Calculated properties

- PbZrO2Se (space group P4/mmm), under an applied pressure of 3 GPa: DFT-PBE average electron effective mass 0.14 m_e